Calculated properties

Formula & Space group & Case & Theory & Remark & Result & experiment \\
\hline
TiW5Re4 & R-3m & - & r²SCAN & - & volume 15.4 Å³ per atom & - \\
Ca3SnTe4 & #221 & - & Meep, on r²SCAN+rVV10 with the gap of HSE06 & - & wire-grid extinction ratio at 248 nm 36.4 dB; wire-grid transmittance at 248 nm 43 % & - \\
BaPb14Ti16SnO48 & #99 & - & r²SCAN, at 0 K, by one route & - & spontaneous polarisation 115.6 μC/cm² & - \\
Tl2PbZrSe4 & I-42m & - & HSE & - & computed band gap 2.14 eV & - \\
antimony(III) oxyfluoride & #129 & - & r²SCAN+rVV10 & - & density 6.40 g/cm³; energy above competing phases 103 meV/atom; cohesive energy 4.02 eV/atom & - \\
rutile niobium dioxide(110) surface & #136 & - & r²SCAN+rVV10 & - & surface energy 1.26 J/m² & - \\
ZnCoAl4O8 & #216 & - & r²SCAN+U & - & volume 9.5 Å³ per atom & - \\
SiPS & #62 & - & r²SCAN & - & bulk modulus 42 GPa & - \\
RbFeN2 & #227 & - & r²SCAN & - & bulk modulus 125 GPa & - \\
WSiP3 & P3m1 & - & rev-vdW-DF2 & - & net moment 0.00 μB per atom & - \\
molybdenum(VI) oxide & #197 & wavelength: 193 & HSE & - & refractive index at 193 nm on HSE06's bands 1.90; birefringence at 193 nm on HSE06's bands 0.000 & - \\
MgBeS2 & #92 & - & DD-r²SCANH & - & computed band gap 5.94 eV & - \\
Gd2HfO5 & #63 & - & Boltzmann equation in the hybrid HSE06 & without scattering by spins & ratio of the best direction's lattice thermal conductivity to the worst's at 300 K by the Boltzmann equation in HSE06 1.65; lattice thermal conductivity in its worst direction at 300 K by the Boltzmann equation in HSE06 7.15 W/(m K); mean lattice thermal conductivity in HSE06 at 300 K 9.7 W/(m K) & - \\
zinc-blende beryllium selenide & #216 & - & r²SCAN+rVV10 & - & computed band gap 3.05 eV & band gap 4.0 eV \\
chromium orthovanadate & #31 & - & r²SCAN+U & - & computed band gap 0.67 eV & CrVO4 (phase II): band gap 2.6 eV \\
LiMg3PtAg3 & R-3m & spin-orbit: if heavy & Ziman's formula (on r²SCAN's electron-phonon coupling, with PBEsol's spin-orbit correction) & - & rise of the phonon-limited resistivity with temperature at 300 K in r2SCAN, with any correction for spin-orbit coupling 0.348 % per K & - \\